{"compound": "Hf1 S2", "system": "2D sheet", "method": "GGA-PBEsol", "directionally averaged hole effective mass (harmonic mean) [m₀]": 0.238}
{"compound": "monoclinic O6 Si2 Ti1", "space_group": "C2, no. 5", "system": "biaxially strained by -0.5% in the (100) plane", "method": "rigid-ion Morse (force field)", "strain energy [meV/atom]": 0.119, "average in-plane stress (σxx + σyy)/2 (tensile > 0) [GPa]": -0.264}
{"compound": "Bi2 S3", "system": "2D sheet, constrained to the Bi2Se3 lattice", "method": "HSE06@PBE", "ionization energy [eV]": 6.92}
{"compound": "hexagonal Cd1 Ge1 In2 O6", "space_group": "P-6m2, no. 187", "system": "at 7.5 gigapascals", "method": "r²SCAN+rVV10", "density of states within about 0.2 eV of the Fermi energy [states/eV per atom]": 0.073}
{"compound": "orthorhombic Al4 As1 N2 P1", "space_group": "Imm2, no. 44", "method": "PBE+D3(BJ)", "remark": "doubtful", "density of states within about 0.2 eV of the Fermi energy [states/eV per atom]": 0.026}
{"compound": "tetragonal ordered Mg0.5Hg0.5S", "space_group": "P-4m2, no. 115", "system": "biaxially strained by -2.4% in the (001) plane", "method": "HSE06@PBE", "calculated bandgap energy [eV]": 2.12}
{"compound": "orthorhombic C1 N1 Nb1 W1", "space_group": "Pmm2, no. 25", "method": "r²SCAN+SOC", "density of states within about 0.4 eV of the Fermi energy [states/eV per atom]": 0.108}
{"compound": "trigonal C6 Pb1 Si5", "space_group": "P3m1, no. 156", "method": "GGA-PBE", "remark": "doubtful: it includes the strain energy of another functional's geometry", "formation energy per atom [eV atom⁻¹]": 0.18}